| Compound | Symmetry | Theory | Result |
|---|---|---|---|
| K<sub>2</sub>ZrSnTe<sub>4</sub> | Pbcm | r2SCAN+rVV10 | mass density 4.87 g/cm3; atomization energy per atom 3.66 eV per atom |
| Rb<sub>2</sub>Ba<sub>4</sub>Sr<sub>2</sub>Ti<sub>7</sub>O<sub>20</sub>Cl<sub>2</sub> | Fmm2 | r2SCAN+rVV10 | E<sub>f</sub> -3.30 eV per atom |